First-principles data

a vacant O site near the boundary between a nitrided SiO$_{2}$ film and the polar faces of the 4H polytype of SiC (5.6 Å into the amorphous SiO2 from interface 1, the Si face, (0001), of 4H-SiC against nitrided SiO2, total charge 0, reaction: Si-Si + H2O → Si-OH + H-Si) was studied in r2SCAN (remark: one path at one site in one model; may include a change elsewhere in the stack; not checked against measurements), where its energy of the reaction-path starting point relative to the neutral site and H$_{2}$O at infinite separation equals -0.28 eV, its energy at the top of the minimum-energy path relative to the unreacted neutral site and isolated H$_{2}$O equals 0.82 eV and its formation energy of the final state from the neutral site and gas-phase H$_{2}$O equals -2.62 eV.